DFT results

Ba₂ZnHfS₅ (Cmc2₁) | r²SCAN+rVV10 | shear modulus 27.7 GPa | Young's modulus 70.5 GPa | Poisson's ratio 0.27 | crystal density 5.09 g/cm3 | bulk modulus (K) 50.8 GPa | universal anisotropy factor AU 0.68
SrTeO₄ (Pbcn) | r2SCAN | avg. Bader charge (Sr) 1.70 e | avg. Bader charge (Te) 3.39 e | avg. Bader charge (O) -1.27 e